Calculated properties

Crystal  Symmetry  System  Method  Remark  Result
bare m-HfO2(-111) surface  -  ordered monolayer of the phosphonic acid C10H6F17O3P (R-PO(OH)2 → RPO3H* + H*, R = 1H,1H,2H,2H-perfluorodecyl, H* on a surface anion), 3.44 molecules per nm², 3 per cell  r2SCAN+rVV10 on rev-vdW-DF2 geometries  this kind of calculation missed its lab check; such changes were mostly too negative  Φ_coated − Φ_uncoated (step in E_vac at zero band bending) 0.50 eV
bare cubic TaN(100), distorted  -  intact adsorbed SiMe3(NHSiMe3), coverage 0.65 per nm²  r2SCAN on r2SCAN+rVV10 geometries  the thin slab distorts; the surface is metastable, as it has a lower form; at best metastable, as a reacted form is lower  work function (WF) of the surface with the adsorbed species 2.41 eV
gas-phase dissociation Ru(EtCp)⁻ → Ru⁻ + EtCp  -  -  ωB97M-V//ωB97X-D3(BJ)  not checked against measurements; a ground state's spin is unsure; an atom's spin-orbit lowering may be too small  fragmentation energy at 0 K 2.71 eV
amorphous In-Zn oxide (In:Zn = 1:1)  -  In atom (bonded to 5 O; 3.47 Å from the defect) at an O vacancy (charge +2; the missing O was bonded to 2 In and 2 Zn; nearest metals Zn at 2.3 Å, In at 2.5 Å, In at 2.7 Å, Zn at 3.1 Å and Zn at 3.2 Å)  r²SCAN  such values missed their lab check, which had only other elements; a learned potential made the glass  ¹¹⁵In quadrupolar coupling constant C_Q -309 MHz; EFG asymmetry parameter η 0.27
BN  F-43m  O on N's site, charge 0, spin 1/2, about Td symmetry, nucleus: N with 4 B at 1.56 to 1.57 Å, 4.6 Å from the atom with the most spin, mean of 8 alike  r2SCAN on HSE06 geometries  this charge is never the stable one; may not be the lowest state of this charge; not fully relaxed; the cell is far too small for this state; in a test radical the isotropic part was over 25% off the all-electron value  isotropic part of the nitrogen-14 hyperfine tensor 8.90 MHz; dipolar hyperfine coupling T of ¹⁴N (A∥ = A_iso + 2T) 0.01 MHz
YRhSi (yttrium rhodium silicide)  Pnma, No. 62  r2SCAN structure, axes b < a < c  LAK  -  Sharvin conductance per unit area through the (111) plane 0.374 ×10¹⁵ S/m²
Cp-covered Mo(110)  -  1.75 nm² cell  rev-vdW-DF2  -  eΦ at an adsorbate coverage of 2.3 per nm² 3.47 eV; mean atoms-in-molecules (Bader) net charge per adsorbate at 2.3 per square nanometre -1.05 e; eΦ at an adsorbate coverage of 2.9 per nm² 3.50 eV; mean atoms-in-molecules (Bader) net charge per adsorbate at 2.9 per square nanometre -1.06 e; eΦ at an adsorbate coverage of 3.4 per nm² 3.52 eV; mean atoms-in-molecules (Bader) net charge per adsorbate at 3.4 per square nanometre -1.08 e
silicon  -  zinc–vacancy pair, net spin 0 μB at charge 0 and 1 μB at charge -1  HSE  it has rearranged away from the named sites; such energies were too low in their lab check  vertical optical emission energy, conduction band to defect, charge 0 before capture 0.39 eV; vertical photoionisation energy for electron release from charge state -1 0.47 eV; vertical luminescence energy for valence-band hole capture, initial defect charge -1 0.66 eV; vertical optical transition energy for hole ionization at q = 0 0.74 eV
Ta/1H-NbS2 monolayer with one upper-face S monovacancy (one Ta atom, no substrate)  -  -  RPBE on rev-vdW-DF2 geometries  the same calculation in r2SCAN+rVV10 missed its lab check  binding energy at the global-minimum site with respect to the free atom, positive if bound 6.54 eV; saddle-point energy for passing through, measured from the free-atom limit -4.80 eV; energy change from an adatom on the pristine sheet to the most stable site 0.44 eV; energy of the penetration transition state referenced to the adatom on the pristine sheet 2.18 eV
amorphous In-Ga-Zn-O (In:Ga:Zn = 4:2:3)  -  O atom (bonded to 4 In; 3.17 Å from the defect) at interstitial H (charge +1; as a hydroxyl; nearest metals In at 2.6 Å, In at 2.7 Å, Zn at 2.9 Å, In at 3.2 Å and In at 3.3 Å)  HSE06 on r2SCAN geometries  such values missed their lab check; a learned potential made the glass  electric quadrupole coupling constant C_Q of the O-17 nucleus 2.57 MHz
borophosphosilicate glass with three B and two P to 14 Si (modelled as Si28B6P4O75)  -  reaction P-O + H2O → P-OH + H-O of one molecule with one P-O bond, at one 1.57 Å bond picked for a low transition state, with the attacked P bonded to 4 O, and the leaving O to 1 P and 1 Si at an angle of 128° to the bond  r2SCAN on r2SCAN+rVV10 geometries  not checked against measurements; the glass is a bond-switching model  energy of the molecular precursor state relative to the gas-phase molecule plus the empty glass -0.36 eV
N2O on an otherwise clean Cu(111) surface  -  coverage 1.14 per nm², intact  r2SCAN+rVV10  at best metastable, as a reacted form is lower in r2SCAN+rVV10  surface deformation energy 0.00 eV; E_def(adsorbate) 0.00 eV; interaction energy (E_int) of the distorted fragments, adsorbate and surface -0.23 eV; nonlocal correlation contribution to the adsorption energy (dispersion) -0.15 eV; adsorption-induced change in zero-point energy 0.00 eV; highest adsorbate harmonic frequency 2318 cm⁻¹
Si0.5Ge0.5(001)-(2×1) with H background coverage around the reaction site, fully strained to Si (−2.0%)  -  reaction SiH2Cl2(g) → SiH2Cl* + Cl* (dissociative adsorption) at the two atoms of one dimer (bare Ge and bare Ge), 2.36 nm² cell  HSE06-D3(BJ)//r2SCAN+rVV10  not checked against measurements; one random arrangement of the alloy  adsorption energy before reaction (negative if bound) -0.59 eV; energy change on going from the separated reactants to the product -1.76 eV
CCHCHCCHCC adsorbed on the Rh (211) facet  -  -  optB88-vdW//rev-vdW-DF2  the same calculation in rev-vdW-DF2 missed its lab check  formation energy relative to CH4(g) and H2(g) 7.39 eV
hydroxylated α-Al2O3(0001) (15.3 bridging OH/nm²)  -  band of the antisymmetric Mo-F stretch of F bonded to Mo (the lower in wavenumber of 2 such; 2 modes per cell) at the reacting site after the step O-MoF5* + H2O → O-MoF4(OH)* + HF (earlier: MoF6 binds at O-H and loses F as HF), 1.4 nm² cell  r2SCAN+rVV10  the product may have lower forms  mean length of the bonds involved in the stretch 1.893 angstrom; axial component of the bond's Cartesian interatomic force constant 17.8 eV/Å²
baddeleyite (zirconia)  -  helium in an interstitial position, in the lowest form on its migration path  GGA-PBEsol  not checked against measurements  relaxation volume of the defect with charge 0 3.3 Å³
amorphous Si3N4 with 4.3 NH2 and 4.3 NH per nm²  -  reaction N-H* + Hf(NEtMe)4 → N-Hf(NEtMe)3* + HNEtMe (Hf(NEtMe)4 = tetrakis(ethylmethylamido)hafnium) at a full inhibitor layer of acetylacetone (enol) (bound by Hacac + NH2* → C5H7O2* + NH3; 3.4 per nm²), less one molecule per cell,, 1.16 nm² cell, gas at 10 Pa  transition-state theory on rev-vdW-DF2//r2SCAN+rVV10  not checked against measurements; crowded by its periodic images; from a constrained structure, not a true saddle; its edge-sharing tetrahedra may be unusually reactive; one patch of a glass that a learned potential made; the slab has a lower form; with estimated vibrations  Arrhenius activation energy referenced to the adsorbed state at 250 °C 2.67 eV; log10 of the first-order rate constant for reaction of the adsorbed species, in s⁻¹, at 250 °C -12.7
C15 Al2Sc  Fd-3m, No. 227  (001) top surface, current in that plane and perpendicular to [110], single crystal with fully diffuse surfaces  r2SCAN + a Boltzmann size-effect model  not checked against measurements; its bulk resistivity comes from a calculation that missed its lab check  electrical resistivity as a 5 nm thin film at 295 K 27.3 micro-ohm cm; electrical resistivity as a 10 nm thin film at 295 K 22.0 micro-ohm cm; electrical resistivity as a 20 nm thin film at 295 K 18.9 micro-ohm cm
Au atom dissolved interstitially in amorphous Zr61Ni39  -  relaxed from the largest voids, mean over sites  r²SCAN  not checked against measurements; a learned potential made the glass  solution energy with bulk gold as the reference state -0.80 eV; saddle-point solution energy of the lowest-barrier hop vs. bulk Au 0.09 eV
the gas-phase reaction Te(NHtBu)2 → Te(NHtBu) + NHtBu  -  -  ωB97M-V//PBE0-D3(BJ)  not checked against measurements  BDE at 298 K 205.6 kJ mol⁻¹; Gibbs free energy change of the reaction at 298 K and 1 bar 142 kJ mol⁻¹; Gibbs free energy change of the reaction at 500 K and 1 bar 98 kJ mol⁻¹; Gibbs free energy change of the reaction at 700 K and 1 bar 53 kJ mol⁻¹
amorphous InGaZnO4 of low density (5.53 g/cm³)  -  O atom (bonded to 2 Ga and 1 Zn at 1.85 to 1.93 Å), defect-free, quenched sample 2  r2SCAN with semicore states  such values missed their lab check; a learned potential made the glass  electric quadrupole coupling constant C_Q of the O-17 nucleus 5.06 MHz
acid hydrolysis of the Si–C bond in Si(OH)3-CH2CH2SiH3 (a cluster model of SiC or SiCO) by H3O⁺ in aqueous solution  -  3 further explicit waters, etchant at 1 mol/L, an alternative to the lowest path found, direct path with no adduct  PBE0-D3(BJ)/SMD//B3LYP-D4  this method missed its lab check; probably too high, as the hydronium must stay beside the bond  largest free energy barrier at 25 °C measured from the reactants or any preceding minimum 207.1 kJ mol⁻¹
the gas-phase reaction VCl3(SMe) → VCl3 + SMe  -  -  a collision-limit estimate on r2SCAN-D4//PBE0-D3(BJ)  not checked against measurements  maximum possible log10 k∞ at 200 °C, k∞ in s⁻¹ -9.4; maximum possible log10 k∞ at 300 °C, k∞ in s⁻¹ -4.6; maximum possible log10 k∞ at 400 °C, k∞ in s⁻¹ -1.1
gas-phase reaction Mo(C6H6)2 → Mo(C6H6) + C6H6  -  -  PBE0-D3(BJ)  not checked against measurements  molar enthalpy of reaction at 298 K 339.5 kJ mol⁻¹; entropy of reaction at 298 K and 1 bar 176 J/(mol K)